Simulation summary

MgCu4In (F-43m), Ag substituting for Cu, 1 in 16 by DFT (r2SCAN) → energy of substitution 0.41 eV
A15 InNb$_3$, Ta$_{Nb}$, 1 in every 24 substituted by hybrid DFT (HSE06) (remark: doubtful: the cells may differ in a second way, such as a distortion that only some of them made, so their differences needn't come from the stated change) → energy of substitution -0.16 eV
Ge7S2Se2Te3 (Cm), Sb substituting for Ge (site 6 of 7), 1 in 28 by r2SCAN+SOC (remark: doubtful: it includes the strain energy of another functional's geometry) → energy of substitution 0.79 eV
Ti$_4$Ag$_3$ intermetallic (I4/mmm), Hf$_{Ti}$ (site 1 of 2), 1 in every 20 substituted by DFT (r2SCAN) → energy of substitution 0.07 eV
AuZn4Ga (P4/mmm), Si substituting for Ga, 1 in 4 by r2SCAN+D3(BJ) (remark: doubtful) → energy of substitution 0.64 eV
CoAsTe (P2$_1$3), S$_{As}$, 1 in every 16 substituted by DFT (LDA) (remark: doubtful: it includes the strain energy of another functional's geometry) → energy of substitution -0.23 eV
nickel gold telluride Ni$_3$Au$_3$Te$_8$ (R-3m), Fe$_{Au}$ (4-fold site), 1 in every 6 substituted by PET-OMat-S (machine-learned potential) → energy of substitution 0.62 eV
scandium copper tin sulfide ScCuSnS$_3$ (P2$_1$/m), Pb$_{Cu}$, 1 in every 6 substituted by MACE-MPA-0 (machine-learned potential) (remark: doubtful: a label or description may not fit the structure that was computed) → energy of substitution 1.29 eV